YLaIn₄ (F-43m)
functional: hybrid DFT (HSE06)
bulk modulus: 62 GPa

Mo₂Ta₃ (R-3m)
functional: SevenNet-0 (machine-learned potential)
bulk modulus: 230 GPa

Rh₅WMo₂ (Amm2)
functional: DFT-PBEsol
bulk modulus: 306 GPa

ordered Cs₂Te₀.₅Se₀.₅ (P4/mmm)
functional: vdW-DF-cx
bulk modulus: 15 GPa

α-nickel(II) sulfide (P6₃/mmc)
functional: PET-OMAD-S (machine-learned potential)
bulk modulus: 145 GPa
experimental value: bulk modulus = 156 GPa (NiAs type, isothermal, powder XRD)

zinc silicon nitride (I-42d)
functional: DFT-PBEsol
bulk modulus: 211 GPa

GaAl₃Co₄Ge₄ (I4mm)
functional: DFT-PBEsol
bulk modulus: 135 GPa

TlNa₂KBrCl₃ (Pm)
functional: PET-OMat-S+D3(BJ) (machine-learned potential)
bulk modulus: 22 GPa

Au₃Mo (Pmmn)
functional: PET-OMat-S (machine-learned potential)
bulk modulus: 168 GPa

ScCsTe₂ (R3m)
functional: DFT-PBEsol
bulk modulus: 32 GPa

PbZrSr₂O₆ (R3)
functional: DFT-PBEsol
bulk modulus: 132 GPa

Ta₅NbC₆ (P-3m1)
functional: PET-OMat-S (machine-learned potential)
bulk modulus: 313 GPa